DFT results

1. Zn4RhIrCa2 [Amm2, #38]: LDA (remark: doubtful: the cell and its end members may not have kept one structure) excess enthalpy over a mechanical mixture of Cmcm CaRhZn2 and Cmcm CaIrZn2 -0.141 meV per atom